First-principles data

## CH3 adsorbed on Rh(111) precovered with 6.0 CO per nm², 1.01 nm² cell
rev-vdW-DF2 results
d_min(C–Rh), adsorbate C to surface Rh: 2.11 Å
length of the C–H bond in the adsorbed state: 1.10 Å